Calculated properties

According to r²SCAN, Au3Ag (space group I4/mmm) has a D(E) averaged from about 0.2 eV below to about 0.2 eV above E_F of 0.262 states/eV per atom and an average v_F of 12.86 10⁵ m/s.
At the PBEsol level, CaPbGeO4 (space group Fdd2) shows a ρ_calc of 6.144 g cm⁻³, a mean nearest-neighbour (NN) spacing of 1.954 Å, an a-axis length of 6.488 Å, a unit cell dimension b of 12.76 Å, a unit-cell edge length c of 10.03 Å and a Ca–neighbour distance averaged over the 6 closest atoms of 2.370 Å.
According to PET-OMat-S (machine-learned potential), ordered PbS0.2Te0.8 (space group R-3m) has a shear modulus (VRH average) of 19.12 GPa, a Hill Young's modulus E_H of 49.38 GPa, an elastic modulus C11 of 63.84 GPa, an elastic modulus C12 of 23.87 GPa, an elastic modulus C13 of 31.83 GPa and an elastic modulus C33 of 52.59 GPa.
At the PBEsol level, substitutional Al on the Pb site (AlPb) in FrPbF3 (space group Pm-3m) (1 in 7) shows a theoretical width of the largest electronic gap close to E_F of 3.529 eV and a theoretical E_LUMO − E_HOMO of 0.000 eV.
According to LDA, substitutional As on the W site (AsW) in monoclinic ZnWO4 (1 in 4) has a cell spin magnetic moment of 0.999 μ_B and a largest local spin magnetic moment μ_spin of 0.211 μ_B.
At the GW (G0W0@r2SCAN) level, substitutional Pt on the Li site (PtLi) in LiSr3NbO6 (space group R-3c) (1 in 4) shows a theoretical width of the largest electronic gap close to E_F of 2.758 eV and a theoretical E_LUMO − E_HOMO of 2.758 eV.
According to rev-vdW-DF2, a freestanding sheet of NbTe2 (space group P6_3/mmc) (3 layers) has a theoretical E_g of 0.00 eV. In the lab, bulk NbTe2 (phase not stated) shows a band gap of 0 eV (metallic, no gap).
According to r²SCAN, the CaCu4Zn4(101) surface (space group I4/m) (7.6 Å film) has a work function of 4.04 eV.
At the PBEsol level, a neutral La-site vacancy (VLa) in LaLuAl2O6 (space group Imm2) (40-atom cell, from the pure elements) shows a formation energy E_f of 12.95 eV.
According to EAM (force field), neutral interstitial Ru (Ru_i) in hexagonal close-packed Ru (36-atom cell, from the pure elements) has a formation energy E_f of 5.91 eV.
At the PBEsol level, the Mg2Ni3In(11-20) surface (space group P6_3/mmc) (7.6 Å film) shows a surface energy σ of 1.48 J m⁻².
According to PBEsol, the MgLa2Co2(010) surface (space group Immm) (8.6 Å film) has a surface energy σ of 1.04 J m⁻².